First-principles data

Formula	Space group	Functional	c33 [GPa]	c44 [GPa]	Polycrystalline Poisson's ratio ν (Hill average)	Aggregate compressional wave velocity VP [km s⁻¹]	Transverse acoustic velocity vT in polycrystalline form [km s⁻¹]	Debye temperature from elastic constants [K]
SrMg4Ge3	P4/mmm	DFT-PBEsol	100.2	40.20	0.207	5.215	3.169	370.1